Formula & Symmetry & System & Theory & Remark & Result \\
\hline
layered hexagonal (held flat) ZnS with Ca on 25% of the cation sites & - & stress-free, one quasi-random Zn36Ca12S48 cell & r2SCAN & not checked against measurements & lattice constant a 4.139 Å; lattice constant c 5.827 Å \\
α-quartz SiO2 & P3221 & C on Si's site next to interstitial K, charge 0, spin 1/2, about C1 symmetry, nucleus: O with 1 C at 1.38 Å, 1 Si at 1.64 Å and 1 K at 2.80 Å, 1.38 Å from the atom with the most spin & PBEsol on HSE06 geometries & - & isotropic ¹⁷O hyperfine coupling a -7.76 MHz; axial ¹⁷O hyperfine coupling b (A∥ = a + 2b) -16.4 MHz; quadrupole coupling eQVzz/h of ¹⁷O -8.73 MHz; net spin on the atom (in its Voronoi cell) 0.092 electrons \\
TaB2 & P6/mmm & Ca migration by the vacancy mechanism, on Ta's site, paired with a vacancy of Ta & PBEsol on r²SCAN geometries & not checked against measurements & solute-vacancy binding energy (positive if they attract) -0.01 eV \\
phosphosilicate glass with one P to eight Si (modelled as Si32P4O74) & - & reaction P-O + CH3OH → P-OCH3 + H-O of one molecule with one P-O bond, at one 1.58 Å bond picked as typical, with the attacked P bonded to 4 O, and the leaving O to 2 P at an angle of 132° to the bond & r²SCAN+rVV10 & the glass is a bond-switching model; other bonds change too; the highest of 2 saddles; the H passes by way of another atom; rough, as the saddle's unstable mode wasn't resolved & zero-point correction to the transition-state energy (relative to the free gas and the empty glass) 0.08 eV \\
aqueous acid attack by H$_3$O⁺ on cluster-modeled AlN (Al(OH)$_2$(H$_2$O)-NHAl(OH)$_2$(H$_2$O)) with hydrolytic Al-N bond rupture & - & hydrolytic pathway, 1 M etchant, 3 added explicit waters & r²SCAN-D4/SMD//B3LYP-D4 & this method missed its lab check; includes the metal's uptake of water; the metal may hold too few waters; forms with a further bridge, which can be much lower, were left out & Gibbs energy of the product complex relative to the separated reactants (25 °C) -98.6 kJ/mol \\
the reaction Si2H6* → SiH3SiH2* + H* on Si-terminated tetragonal MoSi2(112) precovered with 4.8 Cl per nm² & - & 1.24 nm² cell & harmonic transition-state theory on RPBE//rev-vdW-DF2 & the surface itself rearranges; the layer rearranges into a higher form than its reference, and a lower one may exist; only an estimate, as no saddle converged & log10 of the backward rate constant in s⁻¹ (300 °C, per site at unit coverages) 4.1 \\
a-InGaZnO (In:Ga:Zn = 1:4:1) & - & Ga atom (bonded to 5 O; 3.82 Å from the defect) at an O vacancy holding one H (charge -1; as H on metal; the missing O was bonded to 1 In, 1 Ga and 1 Zn; nearest metals Ga at 1.5 Å, In at 1.8 Å, Zn at 2.3 Å, In at 3.4 Å and Ga at 3.6 Å) & HSE06 on r²SCAN geometries & such values missed their lab check; a learned potential made the glass; metals trap two of the electrons, and in HSE06 such forms are almost never as stable as charge +1 & quadrupole coupling C_Q of ⁷¹Ga -14.4 MHz \\
the aqueous cleavage of the Si-O bond of Si(CH2CH2CF3)(OH)2-OSiH3 (a cluster model of a low-k film or a silane's monolayer) by acid hydrolysis with H3O⁺ & - & 3 further explicit waters, etchant at 1 mol/L, associative path & r²SCAN-D4/SMD//B3LYP-D4 & this method missed its lab check; probably too high, as the hydronium must stay beside the bond & Gibbs energy barrier at 25 °C (largest rise from the reactants or any minimum reached first) 92.0 kJ/mol; log10 of the Eyring rate per bond in s⁻¹ (25 °C, 1 mol/L of etchant) -3.3 \\
SiO$_2$ on Si$_{0.75}$Ge$_{0.25}$(001) pseudomorphic to Si & - & O atom (bonded to 3 Si at 1.76 to 1.88 Å; 2.6 Å from the defect's centre; 1.6 Å into the Si0.75Ge0.25 from the interface) at interstitial H (charge +1; 0.4 Å into the amorphous SiO2 from the interface) in a stack & r²SCAN ΔSCF on HSE06 geometries & atoms' shifts narrowly missed their lab check; one small model of the interface; the alloy is an ordered stand-in; includes a wider rearrangement of the stack; a final state kept from drawing electrons into an empty level; includes this model's interface dipole & core-level O 1s binding-energy shift (relative to the mean line inside the amorphous SiO2 without the defect) 0.49 eV \\
SiClF$_3$* → SiF$_3$* + Cl* on Si-terminated ZrSi$_2$(021) (c < a < b) & - & - & harmonic transition-state theory on RPBE//rev-vdW-DF2 & DFT didn't follow the whole path; the reactant is unbound in this method, so this means little & log10 of the forward rate constant in s⁻¹ (200 °C) -0.2; log10 of the forward rate constant in s⁻¹ (300 °C) 1.9; log10 of the forward rate constant in s⁻¹ (400 °C) 3.3 \\
am-InGaZnO$_4$ & - & O atom (bonded to 3 In and 1 Zn; 2.70 Å from the defect) at an O vacancy holding one H (charge -1; as H on metal; the missing O was bonded to 2 Ga and 1 Zn; nearest metals Ga at 1.5 Å, Ga at 1.5 Å, Zn at 2.0 Å, Zn at 3.8 Å and In at 3.8 Å) & LAK on r²SCAN geometries & such values missed their lab check; a learned potential made the glass; metals trap two of the electrons, and in HSE06 such forms are almost never as stable as charge +1 & quadrupole coupling C_Q of ¹⁷O -2.21 MHz \\
baddeleyite-type hafnium oxide & - & Ti–N complex (Ti$_\text{Hf}$–N$_\text{i}$), net magnetization 0 μB (q = -1), 1 μB (q = -2), metastable geometry for q = -2 & r2SCAN & one charge is never the lowest (negative U) & mass-weighted displacement ΔQ between the charge states (-1/-2) 4.72 amu^½ Å; largest displacement of an atom between the charge states (-1/-2) 0.61 Å \\
the reaction Pt(CH3)3Cp(g) + 23 O3(g) → Pt(s) + 8 CO2(g) + 23 O2(g) + 7 H2O(g) & - & - & optB88-vdW//rev-vdW-DF2 & this method missed its lab check, putting depositions too far uphill & electronic reaction energy -80.55 eV; reaction free energy with each gas at 1 bar (200 °C) -89.52 eV; reaction free energy with each gas at 1 bar (300 °C) -91.49 eV; reaction free energy with each gas at 1 bar (400 °C) -93.41 eV \\
aluminum nitride (AlN) & P6$_3$mc, no. 186 & ordered alloy with Mg on 1 of 8 Al sites, wurtzite, charge-neutral Al$_7$MgN$_8$ supercell, space group P3m1 & r2SCAN & good to about 1 Å³ & volume change per Mg atom (from the pure host) 5.1 Å³ \\
Si$_{0.5}$Ge$_{0.5}$(100) with the buckled-dimer p(2×2) reconstruction, originally bare, with an adsorbed HF density of 0.8 nm⁻² & - & 1.23 nm^2 surface supercell & r²SCAN+rVV10 & one random arrangement of the alloy & mean Bader charge before the modification (surface Si bonded to 1 F of the added atoms) 0.21 e; mean Bader charge after the modification (surface Si bonded to 1 F of the added atoms) 1.12 e; mean length of the intact back bonds to Ge before the modification (surface Si bonded to 1 F of the added atoms) 2.392 Å; mean length of the intact back bonds to Ge after the modification (surface Si bonded to 1 F of the added atoms) 2.414 Å \\
V_S near the a-HfO$_2$/1L-WS$_2$ interface & - & 1.5 Å into the monolayer WS2 from interface 2, total charge +1, reaction: H in the S vacancy → the vacancy + H on a nearby anion & HSE06+D3(BJ) & one path at one site in one model; not checked against measurements & forward barrier 1.89 eV \\